First-principles data

crystal, space group, system, functional, result
FePd7, Fm-3m, -, MEAM (force field), VRH shear modulus G 48.36 GPa; Young's modulus (Voigt–Reuss–Hill average) 133.6 GPa; elastic tensor component C11 226.0 GPa; elastic tensor component C12 168.0 GPa; elastic tensor component C44 68.14 GPa; VRH Poisson's ratio 0.381
Cd4SSe2Te, P4/mmm, at 3 GPa, OFR2, V/N 22.2 Å^3/atom